First-principles data

YCoSn (space group Pnma)
functional: r2SCAN
ρ: 7.00 g/cm^3
energy relative to competing phases: 66 meV/atom
cohesive energy: 4.54 eV/atom
DOS(EF): 0.53 per eV per atom